Formula & Symmetry & Method & Result \\
\hline
HfP2S6 & R3 & r²SCAN+rVV10 & ⟨V_Bader⟩(Hf) 12.7 Å³; ⟨V_Bader⟩(P) 10.9 Å³; ⟨V_Bader⟩(S) 29.1 Å³ \\
orthorhombic B4 Gd1 Mn1 & Pbam, no. 55 & r²SCAN & ⟨V_Bader⟩(Gd) 14.0 Å³; ⟨V_Bader⟩(Mn) 9.7 Å³; ⟨V_Bader⟩(B) 8.8 Å³ \\